r²SCAN+rVV10 run on Na2GeP2 (space group Ibam) finished: mass per unit volume = 2.64 g/cc, energy relative to competing phases = 42 meV per atom, energy of cohesion = 3.06 eV atom⁻¹
r²SCAN run on copper aluminum tin sulfide CuAlSnS4 (space group Imma) finished: mass per unit volume = 4.22 g/cc, energy relative to competing phases = -4 meV per atom, energy of cohesion = 3.99 eV atom⁻¹; vs experiment: CuAlSnS4 (α, cubic): density = 4.171 g/cm³ (calculated from X-ray cell)